Within transition-state theory on rev-vdW-DF2//r2SCAN+rVV10, the reaction Ru(chd)(CO)3 → Ru(chd)(CO)2* + CO* (Ru(chd)(CO)3 = tricarbonyl(1,3-cyclohexadiene)ruthenium) at a full inhibitor layer of 3-hexyne (bound by hexyne → C6H9* + ½ H2; 2.8 per nm²) on bare TiN(100) (1.78 nm² cell, gas at 10 Pa) (remark: not checked against measurements; from a constrained structure, not a true saddle; with estimated vibrations) is found to have an Arrhenius activation energy of the reaction from the adsorbed state at 250 °C of 1.35 eV, a log10 k_fwd (k_fwd in s⁻¹, adsorbed reactant) at 250 °C of 0.1, a common logarithm of the rate coefficient for the reverse process (per second) at 250 °C of 11.2 and a log10(r_fwd / s⁻¹) per site at 250 °C, reverse reaction neglected of -11.9.
The reaction [C6H6N]* + WOCl4 → Cl* + [C6H6N]WOCl3 at a full inhibitor layer of aniline (bound by aniline + OH* → C6H6N* + H2O; 4.5 per nm²) on amorphous Al2O3 with 7.2 OH per nm² (1.11 nm² cell, gas at 10 Pa) was studied in transition-state theory on rev-vdW-DF2//r2SCAN+rVV10 (remark: not checked against measurements; from a constrained structure, not a true saddle; one patch of a glass that a learned potential made; the constraint may raise the top; the slab has a lower form; with estimated vibrations), where its Arrhenius activation energy of the reaction from the adsorbed state at 400 °C equals 2.47 eV, its log10 k_fwd (k_fwd in s⁻¹, adsorbed reactant) at 400 °C equals -5.7 and its log10 of the reaction probability per surface collision at 400 °C equals -19.9.
Within transition-state theory on optB88-vdW//r2SCAN+rVV10, the reaction Rh(acac)3 → C15H20O6Rh* + H* (by C-H scission; Rh(acac)3 = tris(acetylacetonato)rhodium) at a full inhibitor layer of aniline (bound by aniline → C6H6N* + ½ H2; 1.9 per nm²), less one molecule per cell, on bare Ru(0001) (1.57 nm² cell, gas at 10 Pa) (remark: not checked against measurements; with estimated vibrations) is found to have an Arrhenius activation energy of the reaction from the adsorbed state at 250 °C of 0.37 eV, a log10 k_fwd (k_fwd in s⁻¹, adsorbed reactant) at 250 °C of 9.5, a common logarithm of the rate coefficient for the reverse process (per second) at 250 °C of 7.3 and a log10 of the reaction probability per surface collision at 250 °C of 0.0.
The reaction MoH2(C5H5)* + H2 → MoH3(C5H5)* + H* (with that H on an atom that held the fragment) on hydroxylated monoclinic ZrO2(-111), with 4.5 bridging OH per nm², carrying the product of O-H* + MoCp2H2 → O-MoH2(C5H5)* + CpH (1.33 nm² cell, gas at 10 Pa) was studied in transition-state theory on rev-vdW-DF2//r2SCAN+rVV10 (remark: not checked against measurements; a higher saddle may lie on the way; an unconfirmed saddle; from a constrained structure, not a true saddle), where its Arrhenius activation energy of the reaction from the adsorbed state at 250 °C equals 0.66 eV, its log10 k_fwd (k_fwd in s⁻¹, adsorbed reactant) at 250 °C equals 4.8, its common logarithm of the rate coefficient for the reverse process (per second) at 250 °C equals 4.2 and its log10(r_fwd / s⁻¹) per site at 250 °C, reverse reaction neglected equals -3.4.
The reaction Hf(MeCp)2Me2 → Hf(MeCp)2Me* + Me* (Hf(MeCp)2Me2 = dimethylbis(methylcyclopentadienyl)hafnium) at a full inhibitor layer of butanethiol (bound by BuSH → C4H9S* + ½ H2; 6.1 per nm²) on clean Cu(111) (at a gas pressure of 10 Pa, in a 1.48 nm² simulation cell) was studied in transition-state theory on rev-vdW-DF2//r2SCAN+rVV10 (remark: not checked against measurements; a higher saddle may lie on the way; a surface atom is drawn up, over an unknown barrier; from a constrained structure, not a true saddle; the top may be a constrained point on the way into the layer; with estimated vibrations), where its Arrhenius activation energy of the reaction from the adsorbed state at 250 °C equals 3.43 eV, its log10 k_fwd (k_fwd in s⁻¹, adsorbed reactant) at 250 °C equals -20.9 and its log10(r_fwd / s⁻¹) per site at 250 °C, reverse reaction neglected equals -32.0.
The reaction O-[C6H12BO2]* + HfCl4 → O-HfCl3* + [C6H12BO2]Cl at a full inhibitor layer of pinacolborane (bound by HBpin + H* → BC6H12O2* + H2; 3.3 per nm²) on a-HfO2 with an OH site density of 6.7 sites/nm² (at a gas pressure of 10 Pa, in a 1.19 nm² simulation cell) was studied in transition-state theory on HSE06-D3(BJ)//r2SCAN+rVV10 (remark: not checked against measurements; a surface atom is drawn up, over an unknown barrier; an unconfirmed saddle; includes a rearrangement of the surface; one patch of a glass that a learned potential made; other bonds change too; the top may be a constrained point on the way into the layer; with estimated vibrations), where its Arrhenius activation energy of the reaction from the adsorbed state at 250 °C equals 1.54 eV, its log10 k_fwd (k_fwd in s⁻¹, adsorbed reactant) at 250 °C equals -3.4, its common logarithm of the rate coefficient for the reverse process (per second) at 250 °C equals 1.3 and its log10 of the reaction probability per surface collision at 250 °C equals -16.0.
Within transition-state theory on optB88-vdW//r2SCAN+rVV10, the reaction [C4H9S]* + Ru(EtCp)2 → EtCp* + [C4H9S]Ru(EtCp) (Ru(EtCp)2 = bis(ethylcyclopentadienyl)ruthenium) at a full inhibitor layer of butanethiol (bound by BuSH → C4H9S* + H*; 4.4 per nm²), less one molecule per cell, on bare NiSi(010) surface, indexed in Pnma with b as the shortest axis (at a gas pressure of 10 Pa, in a 1.13 nm² simulation cell) (remark: not checked against measurements; from a constrained structure, not a true saddle; the reference layer relaxed to a lower form; the slab has a lower form; with estimated vibrations) is found to have an Arrhenius activation energy of the reaction from the adsorbed state at 250 °C of 3.44 eV, a log10 k_fwd (k_fwd in s⁻¹, adsorbed reactant) at 250 °C of -20.1 and a log10 of the reaction probability per surface collision at 250 °C of -31.3.
The reaction [C2H4S2]H* + Hf(NMe2)4 → [C2H4S2]Hf(NMe2)3* + HNMe2 (Hf(NMe2)4 = tetrakis(dimethylamido)hafnium) at a full inhibitor layer of 1,2-ethanedithiol (bound by ethanedithiol + NH2* → C2H5S2* + NH3; 3.4 per nm²) on amorphous Si3N4 with 4.3 NH2 and 4.3 NH per nm² (1.16 nm² cell, gas at 10 Pa) was studied in transition-state theory on rev-vdW-DF2//r2SCAN+rVV10 (remark: not checked against measurements; its edge-sharing tetrahedra may be unusually reactive; one patch of a glass that a learned potential made; the reference layer relaxed to a lower form; the slab has a lower form; the top may be a constrained point on the way into the layer; with estimated vibrations), where its Arrhenius activation energy of the reaction from the adsorbed state at 250 °C equals 0.22 eV, its log10 k_fwd (k_fwd in s⁻¹, adsorbed reactant) at 250 °C equals 11.0, its common logarithm of the rate coefficient for the reverse process (per second) at 250 °C equals 5.9 and its log10 of the reaction probability per surface collision at 250 °C equals -2.4.